{"formula": "film of crystalline NbTa on a-Al₂O₃", "xc": "r2SCAN meta-GGA", "remark": "a learned potential made the glass", "metal work function after separation from the dielectric [eV]": 4.612, "unrelaxed work of adhesion [J/m^2]": 3.259}
{"formula": "film of crystalline NiOs on a-ZrO₂, with 2 interfacial O atoms per nm²", "xc": "r2SCAN meta-GGA", "remark": "a learned potential made the glass", "metal work function after separation from the dielectric [eV]": 5.657, "unrelaxed work of adhesion [J/m^2]": 1.875}
{"formula": "largely disordered CuNb on amorphous HfSiO4 with 7 O/nm² between them", "xc": "r2SCAN meta-GGA", "remark": "a learned potential made the glass", "metal work function after separation from the dielectric [eV]": 4.694}
{"formula": "film of largely disordered HfRu on a-ZrO₂", "xc": "r2SCAN meta-GGA", "remark": "a learned potential made the glass", "metal work function after separation from the dielectric [eV]": 3.638, "unrelaxed work of adhesion [J/m^2]": 4.623}
{"formula": "film of crystalline TaC on a-ZrO₂, with 2 interfacial O atoms per nm²", "xc": "r2SCAN meta-GGA", "remark": "a learned potential made the glass", "metal work function after separation from the dielectric [eV]": 5.542, "unrelaxed work of adhesion [J/m^2]": 3.925}
{"formula": "film of crystalline Mo₃WC₄ on a-ZrO₂, with 4.5 interfacial O atoms per nm²", "xc": "r2SCAN meta-GGA", "remark": "a learned potential made the glass", "metal work function after separation from the dielectric [eV]": 5.523}
{"formula": "film of crystalline Ti₃HfC₄ on a-Al₂O₃, with 4.5 interfacial O atoms per nm²", "xc": "r2SCAN meta-GGA", "remark": "a learned potential made the glass", "metal work function after separation from the dielectric [eV]": 4.756}
{"formula": "film of crystalline WAlN₂ on a-ZrO₂, with 7 interfacial O atoms per nm²", "xc": "r2SCAN meta-GGA", "remark": "a learned potential made the glass", "metal work function after separation from the dielectric [eV]": 6.083}
{"formula": "film of crystalline ZrC on a-ZrO₂, with 7 interfacial O atoms per nm²", "xc": "r2SCAN meta-GGA", "remark": "a learned potential made the glass", "metal work function after separation from the dielectric [eV]": 5.072}
{"formula": "film of PbZr on a-HfSiO₄", "xc": "r2SCAN meta-GGA", "remark": "a learned potential made the glass", "metal work function after separation from the dielectric [eV]": 3.963, "unrelaxed work of adhesion [J/m^2]": 0.504}
{"formula": "film of largely disordered Ti₃Ba on a-HfO₂, with 4.5 interfacial O atoms per nm²", "xc": "r2SCAN meta-GGA", "remark": "a learned potential made the glass", "metal work function after separation from the dielectric [eV]": 2.567}
{"formula": "film of Al₃Mo on a-Al₂O₃", "xc": "r2SCAN meta-GGA", "remark": "a learned potential made the glass", "metal work function after separation from the dielectric [eV]": 4.170, "unrelaxed work of adhesion [J/m^2]": 1.403}
{"formula": "Sn3Hf on amorphous ZrO2", "xc": "r2SCAN meta-GGA", "remark": "a learned potential made the glass", "metal work function after separation from the dielectric [eV]": 3.937, "unrelaxed work of adhesion [J/m^2]": 1.421}
{"formula": "film of W₃Fe on a-ZrO₂", "xc": "r2SCAN meta-GGA", "remark": "a learned potential made the glass", "metal work function after separation from the dielectric [eV]": 4.295, "unrelaxed work of adhesion [J/m^2]": 3.181}
{"formula": "crystalline Zr3ScC4 on amorphous HfO2", "xc": "r2SCAN meta-GGA", "remark": "a learned potential made the glass", "metal work function after separation from the dielectric [eV]": 4.451, "unrelaxed work of adhesion [J/m^2]": 3.505}
{"formula": "film of AgW on a-ZrO₂", "xc": "r2SCAN meta-GGA", "remark": "a learned potential made the glass", "metal work function after separation from the dielectric [eV]": 3.959, "unrelaxed work of adhesion [J/m^2]": 0.899}
{"formula": "film of largely disordered NiSr on a-HfO₂", "xc": "r2SCAN meta-GGA", "remark": "a learned potential made the glass", "metal work function after separation from the dielectric [eV]": 2.636, "unrelaxed work of adhesion [J/m^2]": 2.832}
{"formula": "crystalline MoW on amorphous Al2O3", "xc": "r2SCAN meta-GGA", "remark": "a learned potential made the glass", "metal work function after separation from the dielectric [eV]": 4.576, "unrelaxed work of adhesion [J/m^2]": 2.129}
{"formula": "film of crystalline Hf₃NbN₄ on a-Al₂O₃", "xc": "r2SCAN meta-GGA", "remark": "a learned potential made the glass", "metal work function after separation from the dielectric [eV]": 4.435, "unrelaxed work of adhesion [J/m^2]": 0.942}
{"formula": "film of crystalline AuMo on a-HfO₂, with 7 interfacial O atoms per nm²", "xc": "r2SCAN meta-GGA", "remark": "a learned potential made the glass", "metal work function after separation from the dielectric [eV]": 5.533, "unrelaxed work of adhesion [J/m^2]": 3.013}
{"formula": "crystalline Ti3V on amorphous ZrO2 with 7 O/nm² between them", "xc": "r2SCAN meta-GGA", "remark": "a learned potential made the glass", "metal work function after separation from the dielectric [eV]": 4.227, "unrelaxed work of adhesion [J/m^2]": 3.853}
{"formula": "largely disordered Al3Sr on amorphous Al2O3 with 4.5 O/nm² between them", "xc": "r2SCAN meta-GGA", "remark": "a learned potential made the glass", "metal work function after separation from the dielectric [eV]": 2.867}
{"formula": "film of crystalline Ta₃NbN₄ on a-HfO₂, with 2 interfacial O atoms per nm²", "xc": "r2SCAN meta-GGA", "remark": "a learned potential made the glass", "metal work function after separation from the dielectric [eV]": 5.112, "unrelaxed work of adhesion [J/m^2]": 4.272}
{"formula": "film of crystalline AgPt on a-ZrO₂, with 7 interfacial O atoms per nm²", "xc": "r2SCAN meta-GGA", "remark": "a learned potential made the glass", "metal work function after separation from the dielectric [eV]": 5.715, "unrelaxed work of adhesion [J/m^2]": 2.226}
{"formula": "film of NiTi on a-HfSiO₄", "xc": "r2SCAN meta-GGA", "remark": "a learned potential made the glass", "metal work function after separation from the dielectric [eV]": 3.441, "unrelaxed work of adhesion [J/m^2]": 2.289}
{"formula": "crystalline Mo3HfN4 on amorphous ZrO2 with 7 O/nm² between them", "xc": "r2SCAN meta-GGA", "remark": "a learned potential made the glass", "metal work function after separation from the dielectric [eV]": 5.053}
{"formula": "film of largely disordered W₃Y on a-Al₂O₃, with 4.5 interfacial O atoms per nm²", "xc": "r2SCAN meta-GGA", "remark": "a learned potential made the glass", "metal work function after separation from the dielectric [eV]": 3.311}
{"formula": "film of crystalline MoZrC₂ on a-HfSiO₄, with 2 interfacial O atoms per nm²", "xc": "r2SCAN meta-GGA", "remark": "a learned potential made the glass", "metal work function after separation from the dielectric [eV]": 4.471, "unrelaxed work of adhesion [J/m^2]": 1.918}
{"formula": "film of crystalline CdNb on a-ZrO₂, with 4.5 interfacial O atoms per nm²", "xc": "r2SCAN meta-GGA", "remark": "a learned potential made the glass", "metal work function after separation from the dielectric [eV]": 4.587, "unrelaxed work of adhesion [J/m^2]": 3.189}
{"formula": "film of crystalline Ir on a-HfO₂", "xc": "r2SCAN meta-GGA", "remark": "a learned potential made the glass", "metal work function after separation from the dielectric [eV]": 5.531, "unrelaxed work of adhesion [J/m^2]": 1.379}
{"formula": "film of crystalline W₃Tl on a-Al₂O₃, with 4.5 interfacial O atoms per nm²", "xc": "r2SCAN meta-GGA", "remark": "a learned potential made the glass", "metal work function after separation from the dielectric [eV]": 4.664, "unrelaxed work of adhesion [J/m^2]": 1.797}
{"formula": "film of Co₃Mn on a-ZrO₂", "xc": "r2SCAN meta-GGA", "remark": "a learned potential made the glass", "metal work function after separation from the dielectric [eV]": 4.202, "unrelaxed work of adhesion [J/m^2]": 2.153}